Within transition-state theory on rev-vdW-DF2//r2SCAN+rVV10, H2 adsorbed on a full inhibitor layer of butanethiol (bound by BuSH + OH* → C4H9S* + H2O; 3.3 per nm²) on amorphous HfO₂ with 6.7 OH per 100 Å² of surface (slab cell with a surface area of 1.19 nm²) (remark: r2SCAN+rVV10 missed its lab check on layers' densities and losses; one patch of a glass that a learned potential made) is found to have a log10 of the rate constant of molecular desorption in s⁻¹ (450 °C) of 13.1.
Tetrakis(dimethylamido)hafnium adsorbed on a full inhibitor layer of acetic acid (bound by AcOH → C2H3O2* + ½ H2; 7.6 per nm²) on bare ruthenium(0001) (slab cell with a surface area of 1.57 nm²) was studied in transition-state theory on optB88-vdW//r2SCAN+rVV10 (remark: not checked against measurements; with estimated vibrations), where its log10 of the rate constant of molecular desorption in s⁻¹ (150 °C) equals 11.1 and its log10 of the rate constant of molecular desorption in s⁻¹ (250 °C) equals 12.7.
Within transition-state theory on optB88-vdW//r2SCAN+rVV10, MoO2Br2 adsorbed on a full inhibitor layer of (dimethylamino)trimethylsilane (bound by SiMe3(NMe2) + H* → SiC3H9* + C2H7N; 2.8 per nm²) on amorphous SiO₂ with 4.1 OH per 100 Å² of surface (slab cell with a surface area of 1.45 nm²) (remark: not checked against measurements; one patch of a glass that a learned potential made; the slab has a lower form; with estimated vibrations) is found to have a log10 of the rate constant of molecular desorption in s⁻¹ (250 °C) of 12.7.
Tetrakis(ethylmethylamido)hafnium adsorbed on Si(100)-(2×1) with two H per dimer, one on each dimer atom (slab cell with a surface area of 1.18 nm²) was studied in transition-state theory on rev-vdW-DF2//r2SCAN+rVV10 (remark: not checked against measurements), where its log10 of the rate constant of molecular desorption in s⁻¹ (150 °C) equals 11.7.
Tetrakis(dimethylamido)hafnium adsorbed on a full inhibitor layer of 3-hexyne (bound by hexyne + H* → C6H11*; 2.8 per nm²), less one molecule per cell, on OH-covered Cu₂O(100) (5.6 bridging OH per nm²), a model for native Cu oxide (slab cell with a surface area of 1.43 nm²) was studied in transition-state theory on rev-vdW-DF2//r2SCAN+rVV10 (remark: not checked against measurements; with estimated vibrations), where its log10 of the rate constant of molecular desorption in s⁻¹ (150 °C) equals 11.9.
(1-ethyl-1,4-cyclohexadiene)(ethylbenzene)ruthenium adsorbed on a full inhibitor layer of butanethiol (bound by BuSH → C4H9S* + ½ H2; 5.6 per nm²), less one molecule per cell, on clean TiN(100) surface (slab cell with a surface area of 1.78 nm²) was studied in transition-state theory on r2SCAN+rVV10 (remark: not checked against measurements; the reference layer relaxed to a lower form; with estimated vibrations), where its log10 of the rate constant of molecular desorption in s⁻¹ (150 °C) equals 12.9.
Mo(CO)6 adsorbed on a full inhibitor layer of 1-hexyne (bound by BuCCH → C6H9* + ½ H2; 5.4 per nm²) on bare tungsten(110) (slab cell with a surface area of 1.48 nm²) was studied in transition-state theory on r2SCAN+rVV10 (remark: not checked against measurements; with estimated vibrations), where its log10 of the rate constant of molecular desorption in s⁻¹ (150 °C) equals 12.3.
Within transition-state theory on rev-vdW-DF2//r2SCAN+rVV10, dicarbonyl(methylcyclopentadienyl)(nitrosyl)molybdenum adsorbed on a full inhibitor layer of aniline (bound by aniline + OH* → C6H6N* + H2O; 4.5 per nm²), less one molecule per cell, on amorphous Al₂O₃ with 7.2 OH per 100 Å² of surface (slab cell with a surface area of 1.11 nm²) (remark: not checked against measurements; one patch of a glass that a learned potential made; the slab has a lower form; with estimated vibrations) is found to have a log10 of the rate constant of molecular desorption in s⁻¹ (150 °C) of 12.8.
Within transition-state theory on r2SCAN+rVV10, H2 adsorbed on amorphous Ta₂O₅ at 4.7 OH per nm² with surface O-MoO₂Cl* formed via O-H* + MoO₂Cl₂ → O-MoO₂Cl* + HCl (slab cell with a surface area of 1.27 nm²) (remark: not checked against measurements; one patch of a glass that a learned potential made; the precursor's own reaction is doubtful; the reference surface relaxed to a lower form; the slab has a lower form) is found to have a log10 of the rate constant of molecular desorption in s⁻¹ (350 °C) of 13.0 and a log10 of the rate constant of molecular desorption in s⁻¹ (450 °C) of 13.0.
Tetraisopropoxohafnium adsorbed on a full inhibitor layer of aniline (bound by aniline → C6H6N* + ½ H2; 5.4 per nm²) on bare copper(111) (slab cell with a surface area of 1.48 nm²) was studied in transition-state theory on optB88-vdW//r2SCAN+rVV10 (remark: not checked against measurements; with estimated vibrations), where its log10 of the rate constant of molecular desorption in s⁻¹ (150 °C) equals 8.1, its log10 of the rate constant of molecular desorption in s⁻¹ (250 °C) equals 10.3 and its log10 of the rate constant of molecular desorption in s⁻¹ (350 °C) equals 11.9.